At the HLE17 level, hexagonal NbCoSi (space group No. 189) (remark: doubtful: the average over energy may be far from the value at the Fermi level itself, and can even change the other way) shows a density of states within about 0.2 eV of the Fermi level of 0.844 states/eV per atom. At the SevenNet-0 (machine-learned potential) level, tetragonal Nb₃Ru₄Ag (space group No. 139) shows a bulk modulus of 189 GPa.